Calculated properties

| crystal | system | theory | remark | Ru 3d5/2 BE shift from the substrate signal [eV] |
|---|---|---|---|---|
| bare RuAl(110) | surface Ru atom (bonded to 6 Al and 4 Ru, and to Si of the adsorbate; level with the adsorbate-free surface's top heavy atom) beside reacted SiCl4 (split into Cl2Si (on Ru) and 2 × Cl (on Al and Ru)), coverage 1.00 per nm² | RPBE ΔSCF on r2SCAN+rVV10 geometries | its lab check passed, but had no case like this; other products may be lower | 0.35 |